{"formula": "tetragonal (P42/nmc) phase of ZrO2 doped with Ga on 6.25% of cation sites, with 1.56% of the O sites vacant for charge compensation", "case": "clamped to the polar phase's (111) plane at -3% biaxial strain, in its own lowest orientation, one quasi-random Zr30Ga2O63 cell", "xc": "r2SCAN+rVV10", "remark": "this method missed its lab check", "energy relative to the antipolar Pbca film [meV per formula unit]": -59.7}